Crystal	Case	Functional	Remark	Result
SiO2 glass with six Si atoms per OH group (represented by Si36O75H6)	reaction Si-OH + H2S → Si-SH + H2O of one molecule with one Si-OH bond, at one 1.61 Å bond picked for a low transition state, with the attacked Si bonded to 4 O, and the leaving O to 1 H and 1 Si at an angle of 119° to the bond, in the product	r²SCAN+rVV10	the glass is a bond-switching model	Bader effective charge of the Si being attacked 3.13 e; Bader effective charge of the S atom originating from the molecule -0.64 e
hydrogenated amorphous silicon carbonitride (SiCN:H) with 21% H (modelled as Si46N32C26H28)	reaction Si-H + H2 → Si-H + H2 of one molecule with one Si-H bond, at one 1.49 Å bond picked for a low transition state, with the attacked Si bonded to 1 H, 1 N and 2 C, and the leaving H to 1 Si, at the transition state	r²SCAN+rVV10	the glass is a bond-switching model; other bonds change too	Bader effective charge of the Si being attacked 2.66 e; Bader effective charge of the departing H atom -0.62 e; Bader charge of the molecule's attacking hydrogen -0.20 e; transferred-H Bader charge 0.07 e
glassy SiO2 of low density	reaction Si-O + H2 → Si-H + H-O of one molecule with one Si-O bond, transition state for one 1.62 Å Si–O bond chosen for a low TS energy, attacked Si bonded to 4 O, leaving O bonded to 2 Si with a bond angle of 129°	r²SCAN+rVV10	the glass is a bond-switching model	Bader effective charge of the Si being attacked 3.21 e; Bader effective charge of the departing O atom -1.55 e; Bader charge of the molecule's attacking hydrogen -0.58 e; transferred-H Bader charge 0.56 e
a-SiC:H (42 at.% H, Si40C44H60)	reaction Si-C + CH3OH → Si-OCH3 + H-C of one molecule with one Si-C bond, at one 1.88 Å bond picked for a low transition state, with the attacked Si bonded to 4 C, and the leaving C to 4 Si at angles of 85°, 119° and 137° to the bond, before the molecule comes	r²SCAN+rVV10	the glass is a bond-switching model	Bader effective charge of the Si being attacked 2.75 e; Bader effective charge of the departing C atom -2.78 e